Computed values

compound; case; functional; remark; result
decomposition of chemisorbed or physisorbed Ti(NH)Br₂ to surface-bound TiNBr₂ and H on N/Ti-terminated TiN(100); -; harmonic transition-state theory on rev-vdW-DF2; this method missed its lab check on barriers; "lg(k_fwd/s⁻¹) at 200 °C 0.4; lg(k_fwd/s⁻¹) at 300 °C 2.5; lg(k_fwd/s⁻¹) at 400 °C 3.9; 300 °C reverse rate constant per site at unit coverages, log10(k/s⁻¹) 8.6"
the reaction CH3F* → CH3* + F* on Mo(111); -; harmonic transition-state theory on RPBE//rev-vdW-DF2; -; "lg(k_fwd/s⁻¹) at 200 °C 3.0; lg(k_fwd/s⁻¹) at 300 °C 4.5; lg(k_fwd/s⁻¹) at 400 °C 5.6; 300 °C reverse rate constant per site at unit coverages, log10(k/s⁻¹) -13.1; reactive sticking coefficient at 300 °C (log10) -10.0"
reaction Ni(CH2CHCH2)(Cp)* → Ni(CH2CHCH)(Cp)* + H* on Ni-terminated δ-Ni2Si(100) (axes b < a < c); -; harmonic transition-state theory on RPBE//rev-vdW-DF2; -; "lg(k_fwd/s⁻¹) at 200 °C 8.6; lg(k_fwd/s⁻¹) at 300 °C 9.3; lg(k_fwd/s⁻¹) at 400 °C 9.8; 300 °C reverse rate constant per site at unit coverages, log10(k/s⁻¹) 10.2; reactive sticking coefficient at 300 °C (log10) 0.0"
step in which adsorbed CH₂CCHC and adsorbed O react to give adsorbed CHCCHC and adsorbed OH on Ir(111); -; harmonic transition-state theory on r2SCAN+rVV10//rev-vdW-DF2; "the same calculation in rev-vdW-DF2 missed its lab check on barriers; a much lower path may exist"; "log10 k_fwd (s⁻¹ per site, unit coverages) at 200 °C -3.5; log10 k_fwd (s⁻¹ per site, unit coverages) at 300 °C -0.5; log10 k_fwd (s⁻¹ per site, unit coverages) at 400 °C 1.6; 300 °C reverse rate constant per site at unit coverages, log10(k/s⁻¹) 2.4"
step in which adsorbed CH₃CNC and adsorbed O react to give adsorbed CH₂CNC and adsorbed OH on Ru(0001); -; harmonic transition-state theory on r2SCAN+rVV10//rev-vdW-DF2; the same calculation in rev-vdW-DF2 missed its lab check on barriers; "log10 k_fwd (s⁻¹ per site, unit coverages) at 200 °C -1.6; log10 k_fwd (s⁻¹ per site, unit coverages) at 300 °C 0.9; log10 k_fwd (s⁻¹ per site, unit coverages) at 400 °C 2.6; 300 °C reverse rate constant per site at unit coverages, log10(k/s⁻¹) 5.5"
decomposition of chemisorbed or physisorbed SiHI₂ to surface-bound SiHI and I on Co/Si-terminated CoSi(100); -; harmonic transition-state theory on rev-vdW-DF2; this method missed its lab check on barriers; "lg(k_fwd/s⁻¹) at 200 °C 11.8; lg(k_fwd/s⁻¹) at 300 °C 11.9; lg(k_fwd/s⁻¹) at 400 °C 12.0"
elementary step Rh(cyclo[C(CHCH₃)CHCHCHCH])(COD)* → Rh(COD)* + cyclo[C(CHCH₃)CHCHCHCH]* over Rh(111); cod: 1,5-cyclooctadiene; harmonic transition-state theory on rev-vdW-DF2; this method missed its lab check on barriers; "lg(k_fwd/s⁻¹) at 200 °C 12.8; lg(k_fwd/s⁻¹) at 300 °C 12.9; lg(k_fwd/s⁻¹) at 400 °C 12.9; 300 °C reverse rate constant per site at unit coverages, log10(k/s⁻¹) 6.1"
the reaction AlH3(N(CH3)3)* → AlH2(N(CH3)3)* + H* on Al-terminated θ-CuAl2(001) precovered with 1.1 dmap per nm²; 1.83 nm² cell, dmap: 1-dimethylamino-2-propoxide; harmonic transition-state theory on optB88-vdW//rev-vdW-DF2; "the same calculation in rev-vdW-DF2 missed its lab check on clean surfaces' barriers; the surface itself rearranges; may be too fast, as any rise to the separated fragments isn't counted"; "lg(k_fwd/s⁻¹) at 200 °C 8.8; lg(k_fwd/s⁻¹) at 300 °C 9.7; lg(k_fwd/s⁻¹) at 400 °C 10.3; decadic logarithm of the reactive sticking coefficient at 300 °C in the absence of blocking by the layer 0.0"
the reaction CH3CH2CH2* → CH3CHCH2* + H* on Si-terminated NiSi2(111); -; harmonic transition-state theory on rev-vdW-DF2; this method missed its lab check on barriers; "lg(k_fwd/s⁻¹) at 200 °C -2.0; lg(k_fwd/s⁻¹) at 300 °C 0.5; lg(k_fwd/s⁻¹) at 400 °C 2.4; 300 °C reverse rate constant per site at unit coverages, log10(k/s⁻¹) 5.2"
elementary step AlH(CH₃)₂Cl* + NiCl* → AlH(CH₃)Cl* + Ni(CH₃)Cl* on Al/Ni-terminated NiAl(110); -; harmonic transition-state theory on RPBE//rev-vdW-DF2; "the path may rise further; only an estimate, as no saddle converged"; "log10 k_fwd (s⁻¹ per site, unit coverages) at 200 °C 6.3; log10 k_fwd (s⁻¹ per site, unit coverages) at 300 °C 7.4; log10 k_fwd (s⁻¹ per site, unit coverages) at 400 °C 8.1; 300 °C reverse rate constant per site at unit coverages, log10(k/s⁻¹) 1.7"
P2* ⟶ 2 P* on RuAl(100) with Al termination; -; harmonic transition-state theory on optB88-vdW//rev-vdW-DF2; the same calculation in rev-vdW-DF2 missed its lab check on barriers; "lg(k_fwd/s⁻¹) at 200 °C 10.9; lg(k_fwd/s⁻¹) at 300 °C 11.2; lg(k_fwd/s⁻¹) at 400 °C 11.4; 300 °C reverse rate constant per site at unit coverages, log10(k/s⁻¹) 1.6"
the reaction Ta(CH3)Cl* → TaCl* + CH3* on Si-terminated TaSi2(10-12); -; harmonic transition-state theory on optB88-vdW//rev-vdW-DF2; the same calculation in rev-vdW-DF2 missed its lab check on barriers; "lg(k_fwd/s⁻¹) at 200 °C 8.1; lg(k_fwd/s⁻¹) at 300 °C 9.0; lg(k_fwd/s⁻¹) at 400 °C 9.6; 300 °C reverse rate constant per site at unit coverages, log10(k/s⁻¹) 5.1"
the reaction Al(C2H5)2Cl* → Al(C2H5)2* + Cl* on Al-terminated Al3Ta(110); -; harmonic transition-state theory on r2SCAN+rVV10//rev-vdW-DF2; the same calculation in rev-vdW-DF2 missed its lab check on barriers; "lg(k_fwd/s⁻¹) at 200 °C 7.0; lg(k_fwd/s⁻¹) at 300 °C 8.1; lg(k_fwd/s⁻¹) at 400 °C 8.8; 300 °C reverse rate constant per site at unit coverages, log10(k/s⁻¹) 11.9; reactive sticking coefficient at 300 °C (log10) 0.0"
SiF₃N(CH₃)₂* → N(CH₃)₂* + SiF₃* on Si-terminated NbSi₂(101̄2); -; harmonic transition-state theory on RPBE//rev-vdW-DF2; "DFT didn't follow the whole path; the reactant is unbound in this method, so this means little"; "lg(k_fwd/s⁻¹) at 200 °C 2.9; lg(k_fwd/s⁻¹) at 300 °C 4.4; lg(k_fwd/s⁻¹) at 400 °C 5.4"
the reaction AlF2* → AlF* + F* on Al-terminated γ-TiAl(110); -; harmonic transition-state theory on rev-vdW-DF2; this method missed its lab check on barriers; "lg(k_fwd/s⁻¹) at 200 °C 6.7; lg(k_fwd/s⁻¹) at 300 °C 7.8; lg(k_fwd/s⁻¹) at 400 °C 8.6; 300 °C reverse rate constant per site at unit coverages, log10(k/s⁻¹) 11.0"
elementary step Rh(CH₃CH(CH₂)CH₃)F₂* → RhF₂* + CH₃CH(CH₂)CH₃* over Al–Rh-terminated RhAl(110); -; harmonic transition-state theory on optB88-vdW//rev-vdW-DF2; "the same calculation in rev-vdW-DF2 missed its lab check on barriers; no saddle, as the path falls straight to the products"; "lg(k_fwd/s⁻¹) at 200 °C 2.2; lg(k_fwd/s⁻¹) at 300 °C 4.0; lg(k_fwd/s⁻¹) at 400 °C 5.2; 300 °C reverse rate constant per site at unit coverages, log10(k/s⁻¹) 7.0"
the reaction MoH2* → MoH* + H* on Si-terminated Mo5Si3(110); -; harmonic transition-state theory on optB88-vdW//rev-vdW-DF2; the same calculation in rev-vdW-DF2 missed its lab check on barriers; "lg(k_fwd/s⁻¹) at 200 °C 12.8; lg(k_fwd/s⁻¹) at 300 °C 12.9; lg(k_fwd/s⁻¹) at 400 °C 12.9; 300 °C reverse rate constant per site at unit coverages, log10(k/s⁻¹) 12.6"
MoO₂Br(ads) → MoOBr(ads) + O(ads) on hexagonal MoSi₂(101̄1) (Si termination); -; harmonic transition-state theory on RPBE//rev-vdW-DF2; no saddle, as the path falls straight to the products; "lg(k_fwd/s⁻¹) at 200 °C 2.3; lg(k_fwd/s⁻¹) at 300 °C 4.1; lg(k_fwd/s⁻¹) at 400 °C 5.4; 300 °C reverse rate constant per site at unit coverages, log10(k/s⁻¹) 4.7"
elementary step *PF → *F + *P on the Al/Ir-terminated (110) surface of IrAl; -; harmonic transition-state theory on rev-vdW-DF2; "this method missed its lab check on barriers; an adsorbate has partly split; the saddle has no imaginary mode on a rigid slab; the saddle is mainly another motion than the bond's breaking"; "lg(k_fwd/s⁻¹) at 200 °C 10.8; lg(k_fwd/s⁻¹) at 300 °C 11.1; lg(k_fwd/s⁻¹) at 400 °C 11.4"
reaction NO* → N* + O* on N-terminated ε-TaN(10-11); -; harmonic transition-state theory on RPBE//rev-vdW-DF2; -; "lg(k_fwd/s⁻¹) at 200 °C 9.2; lg(k_fwd/s⁻¹) at 300 °C 9.9; lg(k_fwd/s⁻¹) at 400 °C 10.4; 300 °C reverse rate constant per site at unit coverages, log10(k/s⁻¹) -15.2"
loss of one H atom from adsorbed CoHCl to the Co(0001) surface, leaving CoCl* and H*; -; harmonic transition-state theory on optB88-vdW//rev-vdW-DF2; the same calculation in rev-vdW-DF2 missed its lab check on barriers; "lg(k_fwd/s⁻¹) at 200 °C 11.2; lg(k_fwd/s⁻¹) at 300 °C 11.6; lg(k_fwd/s⁻¹) at 400 °C 11.8; 300 °C reverse rate constant per site at unit coverages, log10(k/s⁻¹) 11.2"
cyclo[CCHCHCHCH](a) → cyclo[CCCHCHCH](a) + H(a) step on a Mo₃Si(110) slab with Si termination; -; harmonic transition-state theory on RPBE//rev-vdW-DF2; -; "lg(k_fwd/s⁻¹) at 200 °C 4.1; lg(k_fwd/s⁻¹) at 300 °C 5.7; lg(k_fwd/s⁻¹) at 400 °C 6.9; 300 °C reverse rate constant per site at unit coverages, log10(k/s⁻¹) 8.4"
loss of one H atom from adsorbed CHNH₂ to the W(110) surface, leaving CHNH* and H*; -; harmonic transition-state theory on RPBE//rev-vdW-DF2; -; "lg(k_fwd/s⁻¹) at 200 °C 5.8; lg(k_fwd/s⁻¹) at 300 °C 7.1; lg(k_fwd/s⁻¹) at 400 °C 8.0; 300 °C reverse rate constant per site at unit coverages, log10(k/s⁻¹) -3.5"
the reaction SiH2F* → SiHF* + H* on Si/Ti-terminated C54-TiSi2(131) (axes a < b < c); -; harmonic transition-state theory on RPBE//rev-vdW-DF2; -; "lg(k_fwd/s⁻¹) at 200 °C 7.8; lg(k_fwd/s⁻¹) at 300 °C 8.8; lg(k_fwd/s⁻¹) at 400 °C 9.5; 300 °C reverse rate constant per site at unit coverages, log10(k/s⁻¹) 9.5"